First-principles data

W₃MoRu₂ [Amm2, No. 38], P = 4 GPa | DFT (PBEsol) | density of states within about 0.2 eV of the Fermi level: 0.810 states/eV per atom
AgSn₂ [P6/mmm, No. 191], lattice parameters set to AgBi₂ values | WC | density of states within about 0.2 eV of the Fermi level: 0.537 states/eV per atom | mean Fermi velocity: 8.082 10⁵ m/s
HfZr2Ni3Al3 [Amm2], +2.25% biaxial strain in the (001) plane | DFT (PBEsol) | density of states within about 0.2 eV of the Fermi level: 0.511 states/eV per atom | energy relative to the unstrained cell: 11.54 meV/atom | mean in-plane stress, positive in tension: 5.028 GPa
PCoO₃ [P4mm, No. 99], P = 5 GPa | DFT (PBEsol) | density of states within about 0.2 eV of the Fermi level: 0.498 states/eV per atom